Simulation summary

hybrid DFT (HSE06) predicts that an Ir substitutional on Al (Ir_{Al}) in sapphire (Al₂O₃) (charge -2, spin 1, about C3 symmetry, nucleus: O with 3 Al at 1.77 to 1.89 Å and 1 Ir at 2.13 Å, 2.13 Å from the atom with the most spin, mean of 3 alike) (remark: this charge is never the stable one) has an isotropic hyperfine parameter a for ¹⁷O of -23.4 MHz, a ¹⁷O dipolar hyperfine coupling T (A∥ = a_iso + 2T) of -4.92 MHz, a ¹⁷O nuclear quadrupole coupling e²Qq/h of 2.02 MHz, an EFG asymmetry parameter η of 0.46, an integrated spin magnetization in the atom's Voronoi volume of 0.062 electrons and a s-orbital spin population in the atom's PAW sphere of 0.005 electrons.
PBEsol on HSE06 geometries predicts that a Tc substitutional on In (Tc_{In}) in c-In₂O₃ (charge +2, spin 1, on the In site with 6 O at a mean 2.19 Å, about C2 symmetry, nucleus: O with 1 Tc at 1.90 Å and 3 In at 2.33 to 2.37 Å, 1.9 Å from the atom with the most spin, mean of 2 alike) has an isotropic hyperfine parameter a for ¹⁷O of -2.10 MHz, a ¹⁷O dipolar hyperfine coupling T (A∥ = a_iso + 2T) of -5.23 MHz, a ¹⁷O nuclear quadrupole coupling e²Qq/h of -4.24 MHz and an integrated spin magnetization in the atom's Voronoi volume of 0.079 electrons.